formula, space group, system, functional, remark, result, expt.
orthorhombic BiSn2Ag, "Cmcm, no. 63", -, DFT (PBEsol), -, density of electronic states g(E) within roughly 0.2 eV on either side of the Fermi level 0.469 states/eV per atom; Hill shear modulus 10.93 GPa; Young's modulus (Voigt–Reuss–Hill average) 31.04 GPa; Poisson's ratio (Hill) 0.420; polycrystalline longitudinal elastic wave velocity vl 2.931 km/s; shear sound speed (polycrystalline) 1.090 km/s, -
monoclinic SrB2S4, "Cc, no. 9", "substitutional N on the S site (N_S) (site 2 of 4), 1 in 24", hybrid DFT (HSE06), doubtful: the result may have an error that comes from the set-up or the analysis, maximum local spin moment 0.450 μB, -
Si4C3Sn, R3m, "neutral Si vacancy (next to 4 C), 32-atom cell", GFN1-xTB (tight binding), -, density of electronic states g(E) within roughly 0.4 eV on either side of the Fermi level 0.313 states/eV per atom, -
SrRhGa3, I4mm, "(100) surface, 13.0 Å film", r²SCAN+SOC, doubtful: the cell's symmetry or starting geometry may have kept it from a lower structure, density of electronic states g(E) within roughly 0.2 eV on either side of the Fermi level 0.517 states/eV per atom, -
tetragonal Sn3InSe4, "P4/mmm, no. 123", "neutral Se vacancy defect (Vac_Se) (next to 6 Sn), 32-atom cell", DFT (r2SCAN), -, density of electronic states g(E) within roughly 0.4 eV on either side of the Fermi level 0.230 states/eV per atom, -
monoclinic Sc4SbTeS2, "P2/m, no. 10", -, DFT (PBEsol), -, volume per atom 20.4 Å^3/atom, -
Sc6In2O, Fm-3m, "neutral Sc vacancy, 36-atom cell", DFT (r2SCAN), -, density of electronic states g(E) within roughly 0.4 eV on either side of the Fermi level 0.979 states/eV per atom, -
monoclinic Sb2STe2, "Cm, no. 8", "substitutional P on the S site (P_S) (3-fold site), 1 in 6", DFT (LDA), -, calculated electronic gap between occupied and empty levels 0.000 eV, -
Mg5Rh6Cu, C2/m, -, DFT (LDA), -, density of electronic states g(E) within roughly 0.4 eV on either side of the Fermi level 0.940 states/eV per atom, -
MgRh4Zn2In, P4/mmm, "neutral Mg vacancy, 32-atom cell", DFT (r2SCAN), doubtful, density of electronic states g(E) within roughly 0.4 eV on either side of the Fermi level 0.599 states/eV per atom, -
Nb3WMo4, P4/mmm, -, DFT (LDA), -, density of electronic states g(E) within roughly 0.4 eV on either side of the Fermi level 0.572 states/eV per atom, -
AgAuInBSe4, I-4, -, PET-OMat-S (machine-learned potential), -, formation enthalpy -0.18 eV atom⁻¹, -
monoclinic Sn4Ag3(0 0 1), "C2/m, no. 12", 16.6 Å film, DFT (r2SCAN), -, average nearest-neighbor distance ⟨dNN⟩ 2.840 Å; z_max − z_min of the slab's atomic positions 14.67 Å; shortest interatomic distance 2.788 Å, -
tetragonal PtZnCaGe2, "I-4m2, no. 119", -, PET-OMat-S (machine-learned potential), -, c44 14.83 GPa; Poisson's ratio (Hill) 0.379; polycrystalline longitudinal elastic wave velocity vl 3.656 km/s; shear sound speed (polycrystalline) 1.616 km/s; Debye temperature derived from elastic moduli 202.9 K, -
tetragonal Cu4Au(1 1 0), "I4/mmm, no. 139", 7.7 Å film, hybrid DFT (HSE06), doubtful: it includes the strain energy of another functional's geometry, surface formation energy 1.23 J/m^2, Cu0.8Au0.2 (alloy): mean surface energy = 1.16 J/m² (1123 K)
La5NO2S4, C2/m, -, DFT (r2SCAN), -, volume per atom 22.1 Å^3/atom, -
Ca3InGa, -, "(001) film, about 8 Å thick ({110} on the underlying tetragonal axes)", hybrid DFT (HSE06), -, density of electronic states g(E) within roughly 0.2 eV on either side of the Fermi level 0.619 states/eV per atom, -
tetragonal Zr2Ge(1 0 0), "I4/mmm, no. 139", 3.9 Å film, r²SCAN+rVV10, -, surface formation energy 2.02 J/m^2, -
Rb2Ag2GeS4, C2/c, "P substituting for S (site 2 of 2), 1 in 16", DFT (r2SCAN), -, total spin moment ms of the cell 1 μB; maximum local spin moment 0.324 μB, -
Hf2MoN3, P-6m2, "O substituting for N (site 3 of 3), 1 in 24", DFT (LDA), -, density of electronic states g(E) within roughly 0.4 eV on either side of the Fermi level 0.523 states/eV per atom, -
tetragonal Cr2La2CSi2, "I4/mmm, no. 139", -, DFT (LDA), -, density of electronic states g(E) within roughly 0.4 eV on either side of the Fermi level 0.889 states/eV per atom, -
3R-AlCuO2, -, -, PBEsol+DMFT, -, largest local d moment surviving at long times in the paramagnet 0.009 μB; highest instantaneous on-site magnetic moment of the d electrons 0.365 μB, -
monoclinic W4TaS8Se2, "Cm, no. 8", -, HISS, -, density of electronic states g(E) within roughly 0.4 eV on either side of the Fermi level 0.160 states/eV per atom, -
monoclinic PtZr2S6, "C2/m, no. 12", -, r²SCAN+D3(BJ), doubtful, orientationally averaged effective hole mass (harmonic average) 1.069 m₀, -
monoclinic Sn5O6, "P21/c, no. 14", -, HSE12s, -, calculated largest energy gap near the Fermi level 2.070 eV; calculated electronic gap between occupied and empty levels 2.070 eV, -
Pt3Pd3Ge2Si, P-6, -, AM05, -, density of electronic states g(E) within roughly 0.4 eV on either side of the Fermi level 0.228 states/eV per atom, -
Ag3AuS2, Ibam, "(010) surface, 12.7 Å film", DFT (PBEsol), -, surface formation energy 0.27 J/m^2, -
TaW3S5Se3, Pm, "neutral S vacancy (site 2 of 5), 24-atom cell, from the pure elements", r²SCAN+D3(BJ), -, formation enthalpy 3.88 eV, -
monoclinic HfY2CaAs4, "P2/m, no. 10", "neutral As vacancy defect (Vac_As) (next to 2 Ca, 1 Hf and 3 Y), 32-atom cell", hybrid DFT (HSE06), -, density of electronic states g(E) within roughly 0.4 eV on either side of the Fermi level 0.192 states/eV per atom, -
Y2OBr2, -, "neutral Br vacancy defect (Vac_Br) (4-fold site) in a sheet, 20-atom cell", DFT (PBEsol), doubtful, workfunction 3.88 eV, -
KLiNb2O6, R3, -, hybrid DFT (HSE06), doubtful, volume per atom 12.6 Å^3/atom, -
orthorhombic Bi2Ti(0 1 0), "Fddd, no. 70", 7.6 Å film, hybrid DFT (HSE06), -, density of electronic states g(E) within roughly 0.2 eV on either side of the Fermi level 0.507 states/eV per atom, -